Relaxed structures from a DFT study of these cases:
- bulk wurtzite Al0.75Y0.25N; ordered alloy with zigzag chains of the rarer cation, stress-free
- bulk rock-salt ZrN; stress-free
- a shorted capacitor of wurtzite Al0.75Y0.25N (0001) between N-ended ZrN(111) electrodes; 8 cation planes thick, ordered alloy with zigzag chains of the rarer cation, rock-salt ZrN strained to fit the film, single domain

They can include metastable forms, forms that only their symmetry keeps from distorting, and reference structures, such as a clean host or a free molecule. Many lattices were held, and may come from another functional. Learned potentials proposed many of the starting structures, and made any amorphous part.

A periodic stack of film and electrode (24 Al, 56 N, 8 Y and 20 Zr atoms), relaxed in r2SCAN+rVV10 with its third lattice vector free:
108
Lattice="6.4984 0 0 -3.4412 5.7344 0 3.0993 -0.087 36.2011" pbc="T T T"
Al -0.061 5.696 0.024
Al -1.593 2.956 0.05
Al 1.536 3.029 0.056
N 0.043 5.623 1.831
N 4.835 2.903 1.91
N 1.532 3.128 1.858
Al 4.897 0.96 2.526
Al -0.06 3.872 2.538
Al 3.148 3.875 2.53
N 2.997 5.703 2.465
Y 1.755 1.052 2.576
N 4.564 1.081 4.377
N 3.099 3.531 4.382
N -0.14 3.826 4.454
N 1.662 1.005 4.904
Al 4.708 2.831 5.036
Y 2.855 5.621 5.046
Al 3.232 -0.011 5.128
Al 1.506 2.869 5.125
N 4.777 2.871 6.993
N 1.526 3.143 6.963
N 0.044 5.612 6.964
N 2.966 5.685 7.428
Y 1.755 1.06 7.63
Al -0.092 3.85 7.596
Al 4.845 0.977 7.667
Al 3.136 3.824 7.665
N 4.591 1.077 9.513
N 3.104 3.552 9.512
N -0.151 3.815 9.549
N 1.664 1.004 9.982
Al 4.72 2.839 10.145
Al 1.491 2.87 10.214
Y 2.871 5.628 10.197
Al -0.212 5.709 10.214
N 4.775 2.873 12.103
N 1.521 3.144 12.059
N 0.043 5.607 12.059
N 2.976 5.693 12.554
Al -0.098 3.848 12.709
Al 4.834 0.984 12.764
Y 1.784 1.077 12.761
Al 3.136 3.812 12.765
N 4.549 1.074 14.607
N 3.08 3.521 14.608
N -0.171 3.805 14.677
N 1.662 1.006 15.115
Y 2.857 5.622 15.197
Al 4.685 2.819 15.286
Al 3.223 -0.037 15.351
Al 1.475 2.874 15.351
N 1.484 3.121 17.209
N 0.004 5.59 17.209
N 4.723 2.844 17.265
N 2.897 5.649 17.45
Y 1.658 1.004 17.744
Al -0.137 3.828 17.825
Al 4.839 0.918 17.899
Al 3.077 3.853 17.899
N 4.791 0.969 19.824
N -0.161 3.815 19.782
N 3.097 3.79 19.824
N 1.567 0.954 19.991
Zr 6.435 1.933 20.85
Zr 1.472 4.794 20.819
Zr 3.195 1.927 20.888
Zr 4.722 4.787 20.857
N 3.243 -0.014 22.241
N 6.465 -0.008 22.241
N 1.498 2.886 22.248
N 4.769 2.869 22.248
Zr 4.826 0.949 23.591
Zr 1.569 0.96 23.593
Zr -0.134 3.839 23.587
Zr 3.1 3.841 23.592
N 3.167 1.903 24.886
N 6.451 1.917 24.876
N 1.452 4.793 24.891
N 4.723 4.811 24.888
Zr 4.792 2.873 26.118
Zr 6.484 -0.027 26.219
Zr 1.554 2.921 26.197
Zr 3.305 -0.029 26.261
N 4.841 1.079 27.386
N 3.221 3.781 27.447
N 6.325 3.804 27.373
N 8.118 0.963 27.512
Zr 6.454 1.936 28.777
Zr 3.126 2.015 28.883
Zr 4.569 4.827 28.917
N 6.613 0.182 30.024
N 4.893 2.866 29.954
N 1.519 2.682 30.056
N 3.151 0.077 30.168
Zr 4.874 0.852 31.379
Zr 6.434 3.836 31.381
Zr 8.133 0.957 31.532
N 6.445 1.948 32.324
N 1.437 4.84 32.587
N 3.314 1.769 32.692
N 4.845 4.766 32.657
Zr 3.138 3.775 33.23
Zr 6.281 1.887 34.365
Y 3.194 -0.024 34.478
N 7.824 1.066 35.432
N 6.325 3.585 35.492
N 3.059 3.798 35.471
N 4.923 1.023 35.655
